| Formula | Space group | Case | Method | Remark | ¹⁷⁷Hf isotropic hyperfine parameter a_iso [MHz] | ¹⁷⁷Hf anisotropic hyperfine parameter b (A∥ = a + 2b) [MHz] |
|---|---|---|---|---|---|---|
| ferroelectric orthorhombic hafnium dioxide | - | Si(Hf)-Zr(Hf) pair, charge +1, spin 1/2, about C1 symmetry, nucleus: Hf with 7 O at 2.01 to 2.48 Å, 2.48 Å from the atom with the most spin | PBEsol on HSE06 geometries | the electron may be partly the host's own; the isotropic part lacks core polarization | -3.33 | 0.22 |
| ordered Hf0.5Zr0.5O2 | Pc | C(O)-La(Zr) pair, polar orthorhombic phase, Hf and Zr in alternate (001) planes, charge 0, spin 1/2, on the O site with 1 Hf and 2 Zr at a mean 2.11 Å, about C1 symmetry, nucleus: Hf with 6 O at 1.99 to 2.28 Å and 1 C at 2.16 Å, 2.16 Å from the atom with the most spin | DD-PBE0 on HSE06 geometries | the isotropic part lacks core polarization | -12.5 | 0.56 |